Simulation summary

crystal  symmetry  method  result
LaAuO2  R-3m  Boltzmann equation in the hybrid HSE06  relative coherence contribution to the lattice thermal conductivity at 300 K (BTE, HSE06) 1.25 %; lattice thermal conductivity anisotropy ratio κ_max/κ_min at 300 K (BTE, HSE06) 1.44; lowest principal lattice thermal conductivity (LTC) at 300 K from an HSE06 phonon BTE calculation 8.02 W/mK; mean relative phonon linewidth at 300 K (HSE06) 2.8 %; average lattice thermal conductivity at 300 K (HSE06) 9.21 W/mK
CaAl2P2  P63/mmc  Boltzmann equation in the hybrid HSE06  relative coherence contribution to the lattice thermal conductivity at 300 K (BTE, HSE06) 1.46 %; lattice thermal conductivity anisotropy ratio κ_max/κ_min at 300 K (BTE, HSE06) 1.52; lowest principal lattice thermal conductivity κ_lat at T = 300 K with the HSE06 hybrid functional 11.68 W/mK; mean relative phonon linewidth at 300 K (BTE, HSE06) 0.68 %; average κ_L at 300 K (HSE06, BTE) 15.70 W/mK